Simulation summary

In3Al3PSb5 (Pmm2); PET-MAD-S 1.6 (machine-learned potential) (remark: doubtful: it relaxed to a cell whose proportions differ from the given one's by over 8%); polycrystalline shear modulus in the Voigt-Reuss-Hill approximation 24.32 GPa; Young's modulus (Voigt–Reuss–Hill average) 63.11 GPa; Poisson's ratio (Hill) 0.298; speed of sound (longitudinal, polycrystalline) 3.765 km s⁻¹; transverse acoustic velocity vT in polycrystalline form 2.021 km s⁻¹; Debye temperature ΘD from the average sound velocity 230.5 K
TiTaIrRu5 (Pmm2), at the lattice parameters of TiTaIrCo5; PET-OMat-S (machine-learned potential); polycrystalline shear modulus in the Voigt-Reuss-Hill approximation 203.2 GPa; Young's modulus (Voigt–Reuss–Hill average) 543.4 GPa; Poisson's ratio (Hill) 0.337; speed of sound (longitudinal, polycrystalline) 7.265 km s⁻¹; transverse acoustic velocity vT in polycrystalline form 3.604 km s⁻¹; Debye temperature ΘD from the average sound velocity 521.9 K